Computed values

reaction Ru(EtCp)(dmpd)* → Ru(cyclo[C(CHCH3)CHCHCHCH])(dmpd)* + H* on Ru(0001) precovered with 5.0 O per nm², 1.59 nm² cell, dmpd: 2,4-dimethylpentadienyl by harmonic transition-state theory on optB88-vdW//rev-vdW-DF2 (remark: the same calculation in rev-vdW-DF2 missed its lab check on clean surfaces' barriers; the barrier may be too high, as the path starts above the reactants' lowest state; any barrier to entering the layer is left out; may be too fast, as any rise to the separated fragments isn't counted) -> log10 of the reactive sticking probability at 300 °C, assuming no blocking by the layer 0.0
decomposition of an adsorbed C6 chain to adsorbed CCCCC and a carbon adatom on the (321) surface of molybdenum, chain-C6: a chain of bare carbon atoms by harmonic transition-state theory on RPBE//rev-vdW-DF2 -> log10(k<sub>1</sub>/s⁻¹), forward step, T = 200 °C 1.0, log10(k<sub>1</sub>/s⁻¹), forward step, T = 300 °C 3.1, log10(k<sub>1</sub>/s⁻¹), forward step, T = 400 °C 4.5, log10 k<sub>b</sub> (s⁻¹ per site, unit coverages) at 300 °C 0.4
amorphous WO<sub>3</sub> with 4.1 × 10¹⁴ OH/cm² (model of W native oxide), MoO2Cl2 adsorbed on a full inhibitor layer of butanethiol (bound by BuSH + OH* → C4H9S* + H2O; 4.1 per nm²), less one molecule per cell,, at a gas pressure of 10 Pa, in a 1.46 nm² simulation cell by transition-state theory on r²SCAN+rVV10 (remark: not checked against measurements; one patch of a glass that a learned potential made; with estimated vibrations) -> common logarithm of the fraction of sites occupied by the intact molecule at equilibrium at 400 °C, disregarding reactions -7.5
gas-phase HI activation by RhCl3 through oxidative addition to yield RhHCl3I by ωB97X-D3(BJ) (remark: a species has a lower, rearranged form) -> product I-H distance for the bond that was broken 2.98 Å, MBO of the broken I–H bond in the product 0.00, interatomic distance R(Rh-I) of the newly created bond in the product 2.60 Å, Mayer bond order between the newly bonded Rh and I atoms in the product 0.70, interatomic distance R(Rh-H) of the newly created bond in the product 1.48 Å, Mayer bond order between the newly bonded Rh and H atoms in the product 0.92
an isolated pair of neutral Cu and Y atoms, lowest electronic state found, head-on collision, by centre-of-mass energy by scalar-relativistic PBE0 (remark: not checked against measurements) -> internuclear separation at closest approach for E = 1000 eV 0.602 Å, internuclear separation at closest approach for E = 3000 eV 0.4199 Å
T-phase (P4mm) PbTiO<sub>3</sub> (001) layer between two grounded Al (001) contacts, 17 cation planes thick, ending in TiO2, fcc Al strained to fit the film, abrupt single-domain model by PBEsol with a finer k-mesh on r²SCAN+rVV10 geometries (remark: the same calculation in r2SCAN+rVV10 missed its lab check; sensitive to the k-mesh; carriers spilled into the film in r2SCAN+rVV10, so barriers and fields reflect a pinned band edge, not the interface; includes any change in the interface's bonding) -> Φ<sub>n</sub>(P away from electrode) − Φ<sub>n</sub>(P toward electrode) 0.29 eV
Ga-Zn-O in the amorphous phase (Ga:Zn at. ratio 2:1), O atom (bonded to 3 Ga; to 3 Ga and 1 Zn without the defect; 3.31 Å from the defect) at an O vacancy (charge 0; the missing O was bonded to 1 Ga and 2 Zn; nearest metals Zn at 1.3 Å, Ga at 1.8 Å, Zn at 2.8 Å, Ga at 3.0 Å and Zn at 3.1 Å) by HSE06 on r²SCAN geometries (remark: such values missed their lab check; a learned potential made the glass; includes a lasting rearrangement of the glass) -> ¹⁷O quadrupole coupling constant (C_Q) 3.71 MHz
tetragonal tungsten silicide (space group I4/mmm), in the C11b form by RPBE -> a 3.241 Å, unit cell dimension c 7.890 Å [experimental value: a = 3.2, c = 7.81 Å (C11b)]